3C-SiC (F-43m), Y replacing C by DFT-r2SCAN (remark: the spin is unsure) → local magnetic moment on the Y atom in charge state 0, within its PAW sphere 0.28 μ_B